Simulation summary

HISS run on Co2AlSi in Fm-3m, no. 225, +0.8% biaxial strain in the (110) plane (remark: without LO-TO splitting) finished: highest optical phonon frequency at Γ = 382 cm⁻¹
GGA-PBEsol run on GaAlS2Se in Cm, no. 8, +0.5% biaxial strain in the (100) plane (remark: without LO-TO splitting) finished: highest optical phonon frequency at Γ = 485 cm⁻¹